DFT results

Within optB88-vdW, YPbPS(110) surface (space group P4/mmm, #123) (11.5 Å thick layer) (remark: doubtful: it includes the strain energy of another functional's geometry) is found to have a surface formation energy of 0.63 J/m². Within GGA-PBEsol, the (111) face of Cs2SnCl6 (cesium chlorostannate) (space group Fm-3m, #225) (11.5 Å thick layer) is found to have a surface formation energy of 0.08 J/m². The (110) surface of LiGaSe2 (space group I-42d) (4.2 Å film) was studied in MACE-MPA-0 (machine-learned potential), where its surface formation energy equals 0.27 J/m². Within DFT-LDA, the (100) surface of rutile VO2 (space group P42/mnm) (9.1 Å film) (remark: doubtful: it includes the strain energy of another functional's geometry) is found to have a surface formation energy of 0.99 J/m².